DFT results

compound & space group & theory & enthalpy of formation [eV atom⁻¹] \\
\hline
PbAl2S4 & I422 & HSE06 & -1.05 \\